DFT results

crystal  symmetry  case  theory  remark  ΔE_sub [eV]
cubic Pt₇Cu  Fm3̄m  Re substituting for Pt (next to 12 Pt), 1 in 28  DFT-PBEsol  doubtful  -1.13
tetragonal ordered Cd₀.₂₅Hg₀.₇₅Te  P4̄m2  Al substituting for Hg (site 2 of 2), 1 in 12  PET-MAD-S 1.6+D3(BJ) (machine-learned potential)  -  -0.88
orthorhombic silica (SiO₂)  Ama2  H substituting for O (site 1 of 3), 1 in 32  r²SCAN+rVV10  -  7.19
monoclinic Pt₆Pd₄Si₅  C2  Ir substituting for Pt (site 5 of 6), 1 in 12  DFT-PBEsol  -  0.03
hexagonal Cu₃Sn  P6₃/mmc  Ru substituting for Cu, 1 in 18  r²SCAN+SOC  doubtful  0.37
Ag4Cu3Al  P3m1  Zn substituting for Al, 1 in 4  MACE-MPA-0 (machine-learned potential)  -  0.00
tetragonal V₂Ru₃Zn  P4/mmm  Au substituting for Ru (next to 6 Ru and 8 V), 1 in 12  optPBE-vdW  doubtful: it includes the strain energy of another functional's geometry  1.14
tetragonal Hf₃Ge₂  P4/mbm  Sn substituting for Hf (4-fold site), 1 in 18  DFT-r2SCAN  -  2.06
orthorhombic ordered PbSe₀.₂₅Te₀.₇₅  Pmmm  Sb substituting for Pb (site 2 of 3), 1 in 16  mBEEF  doubtful: it includes the strain energy of another functional's geometry  1.32
monoclinic Ru₂O₅  C2/c  S substituting for O (site 2 of 3), 1 in 20  vdW-DF2  doubtful: it includes the strain energy of another functional's geometry  1.65
GaAlBN3  P21  Zn substituting for B, 1 in 6  DFT-PBEsol  -  4.33
tetragonal Mg₂AgGaTe₄  I4̄2m  Sn substituting for Ga, 1 in 4  DFT (LDA)  doubtful: it includes the strain energy of another functional's geometry  0.99
monoclinic SrCaAuN  P2₁/m  Pb substituting for Ca, 1 in 8  WC  doubtful: it includes the strain energy of another functional's geometry  1.90
Mg2Pd3Sn2  R3m  Li substituting for Pd (site 2 of 3), 1 in 12  DFT-PBEsol  -  0.94
cubic CaYAuGe  F4̄3m  Si substituting for Ge, 1 in 8  DFT-PBEsol  -  0.42
In7P4As2Sb  Imm2  Mg substituting for In (site 6 of 7), 1 in 14  SCAN+rVV10  doubtful: it includes the strain energy of another functional's geometry  -0.13
tetragonal Ni₃Fe  P4/mmm  Li substituting for Ni (next to 12 Ni), 1 in 24  DFT-r2SCAN  -  0.11
La2Cu2Ga  C2/m  Ag substituting for Cu, 1 in 14  DFT-HSE06  doubtful: it includes the strain energy of another functional's geometry  -0.09
Sc4PdAu2Ga  R-3m  In substituting for Ga, 1 in 4  OFR2  doubtful: it includes the strain energy of another functional's geometry  0.35
Cu2ZnSnS4  I-4  Te substituting for Zn, 1 in 4  r²SCAN+rVV10  doubtful: it includes the strain energy of another functional's geometry  3.84
trigonal LiSr₃Ru₂O₉  P3̄  Ca substituting for Sr (site 1 of 2), 1 in 9  DFT-r2SCAN  doubtful: the cell's symmetry or starting geometry may have kept it from a lower structure  0.49
tetragonal In₆GaBi  P4/mmm  Cd substituting for In (next to 4 Ga and 8 In), 1 in 24  DFT-HSE06  doubtful  -0.02
V5Se4  I4/m  Y substituting for V (12-fold site), 1 in 15  PET-OMat-S (machine-learned potential)  -  1.17
cubic perovskite strontium ferrate(IV)  Pm3̄m  vanadium substituting for Fe, 1 in 7  DFT-HSE06  -  -4.94
orthorhombic La₂Ni₄GeP₃  Cmm2  Sb substituting for P (site 3 of 3), 1 in 9  DFT-PBEsol  -  0.99
trigonal ScGe₂BiSe₅  P3m1  Ag substituting for Ge (site 2 of 2), 1 in 8  DFT (LDA)  doubtful: it includes the strain energy of another functional's geometry  0.03
orthorhombic pentatantalum trisilicide (Ta₅Si₃)  Fmmm  Bi substituting for Si (9-fold site), 1 in 12  r²SCAN+rVV10  -  5.22
tetragonal Rb₂KTeH  P4/mmm  Bi substituting for Te, 1 in 8  DFT-HSE06  -  2.59
Hf2ZrTiN4  P4/mmm  Pb substituting for Zr, 1 in 4  DFT-HSE06  -  8.39
rhombohedral Ga₂AlAs₃  R3  In substituting for Al (site 2 of 2), 1 in 4  PET-OMat-S (machine-learned potential)  -  0.60
tetragonal Cs₃LaI₆  P4₂/m  Br substituting for I (5-fold site), 1 in 24  DFT-HSE06  -  -0.51
trigonal diplatinum silicide (Pt₂Si)  P31m  Zn substituting for Pt (11-fold site), 1 in 18  DFT-PBEsol  -  0.30